Calculated properties

1. L12 GaFe3 (space group #221), (111) surface plane, 6.3 Å thick film: DFT-PBE average nearest-neighbor distance 2.532 angstrom, vertical distance between the film's topmost and bottommost nuclei 4.708 angstrom, minimum nearest-neighbour distance 2.508 angstrom
2. rhombohedral Sb2Se3 (space group R-3m), sheet, 3 layers: r2SCAN+D3(BJ) average nearest-neighbor distance 2.827 angstrom, vertical distance between the top and bottom atoms 26.16 angstrom, mean layer spacing 9.657 angstrom
3. CuAuSb2 (space group #164), (10-10) surface plane, 15.1 Å thick film: DFT-PBE average nearest-neighbor distance 2.688 angstrom, vertical distance between the film's topmost and bottommost nuclei 13.72 angstrom, minimum nearest-neighbour distance 2.647 angstrom
4. ordered In0.25Ga0.25Al0.5Sb (space group #8), (010) surface plane, 8.8 Å thick film: DFT-r2SCAN average nearest-neighbor distance 2.677 angstrom, vertical distance between the film's topmost and bottommost nuclei 7.475 angstrom, minimum nearest-neighbour distance 2.632 angstrom
5. Ge2NBr, ultrathin sheet: DFT-PBE average nearest-neighbor distance 2.183 angstrom, vertical distance between the top and bottom atoms 7.990 angstrom, lattice parameter a 3.477 angstrom, cell parameter along the b axis 4.262 angstrom, average distance between each Ge atom and its closest neighbour 2.024 angstrom
6. TiSiO4 (space group #31), (100) surface plane, 8.4 Å thick film: DFT-PBEsol average nearest-neighbor distance 1.731 angstrom, vertical distance between the film's topmost and bottommost nuclei 7.434 angstrom, minimum nearest-neighbour distance 1.640 angstrom
7. HfO2 (space group #29), (100) surface plane, 5.2 Å thick film: DFT-PBEsol average nearest-neighbor distance 1.993 angstrom, vertical distance between the film's topmost and bottommost nuclei 4.489 angstrom, minimum nearest-neighbour distance 1.988 angstrom
8. ZnAl2 (space group Immm), (001) surface, 4.2 Å film: DFT-PBEsol average nearest-neighbor distance 2.776 angstrom, vertical distance between the film's topmost and bottommost nuclei 2.783 angstrom, minimum nearest-neighbour distance 2.776 angstrom
9. BaTl2 (space group P63/mmc), (10-10) surface, 18.2 Å film: DFT-PBEsol average nearest-neighbor distance 3.259 angstrom, vertical distance between the film's topmost and bottommost nuclei 16.95 angstrom, minimum nearest-neighbour distance 3.090 angstrom
10. γ-GaSe (space group #160), ultrathin sheet, number of layers: 2: PBE+D3(BJ) average nearest-neighbor distance 2.468 angstrom, vertical distance between the top and bottom atoms 12.79 angstrom, mean layer spacing 7.963 angstrom
11. L12-ordered PtFe3, (111) surface plane, 8.5 Å thick film: DFT-PBEsol average nearest-neighbor distance 2.582 angstrom, vertical distance between the film's topmost and bottommost nuclei 6.383 angstrom, minimum nearest-neighbour distance 2.558 angstrom
12. V3GeN (space group #63), (110) surface plane, 5.7 Å thick film: DFT-r2SCAN average nearest-neighbor distance 2.005 angstrom, vertical distance between the film's topmost and bottommost nuclei 5.111 angstrom, minimum nearest-neighbour distance 1.839 angstrom
13. NiIrSi2, slab cut parallel to the (010) plane, slab thickness of about 12 Å, indexed in the ordered cell, Ir atoms nearest the surface replaced with Pt: DFT-PBE average nearest-neighbor distance 2.344 angstrom, vertical distance between the top and bottom atoms 10.75 angstrom, distance from a substituted site to the nearest host atom in the film 2.358 angstrom
14. ordered Cd0.4Zn0.6Se0.8Te0.2 (space group #44), (100) surface plane, 4.2 Å thick film: DFT-PBE average nearest-neighbor distance 2.479 angstrom, vertical distance between the film's topmost and bottommost nuclei 3.102 angstrom, minimum nearest-neighbour distance 2.395 angstrom
15. Au3In (space group Pmmn), (100) surface, 9.4 Å film: DFT-PBEsol average nearest-neighbor distance 2.898 angstrom, vertical distance between the film's topmost and bottommost nuclei 7.416 angstrom, minimum nearest-neighbour distance 2.880 angstrom
16. ordered MoAs0.5P0.5 (space group #26), (010) surface plane, 12.8 Å thick film: DFT-PBE average nearest-neighbor distance 2.439 angstrom, vertical distance between the film's topmost and bottommost nuclei 11.42 angstrom, minimum nearest-neighbour distance 2.335 angstrom